HSE06 on r2SCAN geometries predicts that a Zn atom (bonded to 5 O; 3.69 Å from the defect) at an O vacancy holding two H (charge +2; as one H on metal and a hydroxyl; the missing O was bonded to 3 In and 1 Ga; nearest metals In at 2.1 Å, In at 2.2 Å, Ga at 2.3 Å, In at 2.4 Å and Ga at 3.4 Å) in InGaZnO₄ (amorphous) (remark: such values missed their lab check; a learned potential made the glass) has a quadrupole coupling C_Q of ⁶⁷Zn of -23.4 MHz.